DFT results

| Crystal | Case | Method | Remark | Eb = E_slab + E_atom − E_slab+atom [eV] |
|---|---|---|---|---|
| single Zn adatom on hydroxylated monoclinic HfO2(-111), with 2.3 terminal OH and 2.3 bridging OH per nm² | no reaction with the surface | PBEsol | the same calculation in r2SCAN+rVV10 missed its lab check | 0.32 |